crystal & symmetry & case & method & result \\
\hline
Ga3Al3N5P & Pm & neutral Ga vacancy (site 2 of 3), 24-atom cell & r²SCAN & mean radial shift ⟨Δr⟩ of the defect's first neighbours (negative if inward) -0.104 Å; largest displacement of a host atom 0.508 Å \\
ullmannite-type IrBiTe (001) & - & 6.5 Å film & GGA-PBEsol & calculated band-gap energy 0.29 eV \\
CaRh4P3 & P4/mmm & neutral P-on-Ca antisite, 32-atom cell & HISS & D(E) averaged from about 0.4 eV below to about 0.4 eV above E$_F$ 0.260 states/eV per atom \\
ZnCu₂GeS₂Te₂ & C2 & bromine incorporated on the sulfur sublattice (BrS), 1 in every 8 substituted & HISS & calculated maximum gap around the Fermi energy 0.672 eV; calculated HOMO-LUMO gap 0.672 eV; total spin magnetic moment of the cell 1 μ_B; highest spin magnetic moment among all atomic sites 0.185 μ_B \\
Nb$_6$Mo$_5$Pt (001) & Immm, no. 71 & 13.5 Å film & r²SCAN & D(E) averaged from about 0.2 eV below to about 0.2 eV above E$_F$ 0.745 states/eV per atom \\
ZrRuIn (110) & Cmcm, no. 63 & 8.1 Å film & r²SCAN & calculated band-gap energy 0.00 eV \\
TaPt$_2$SSe$_5$ & P3m1, no. 156 & - & rVV10 & D(E) averaged from about 0.4 eV below to about 0.4 eV above E$_F$ 0.311 states/eV per atom \\
BaZnSe2 & P42/m & - & HSE & calculated band-gap energy 2.84 eV \\